Simulation summary

compound	system	theory	⟨d(P–Si)⟩ (defect P, 3 neighbors, 64-site cell, 1 k-point) [Å]
zinc-blende Si0.5Ge0.5	defect pair of P incorporated on the Ge sublattice and the Si vacancy (P_{Ge}–V_{Si}), an ordered alloy, charge +1, C3v symmetry	PBEsol at r2SCAN's lattice	2.319